Simulation summary

* ZnCd5Se6 [#5]: Stillinger-Weber (force field) energy of mixing from ZnSe and CdSe in the P6222 structure 5.849 meV/atom
* Zn2CdSe3 [#24]: PET-OMat-S (machine-learned potential) energy of mixing from ZnSe and CdSe in the P6222 structure 12.90 meV/atom
* ZnCd2Se3 [#24]: HSE06 energy of mixing from ZnSe and CdSe in the P6222 structure 11.26 meV/atom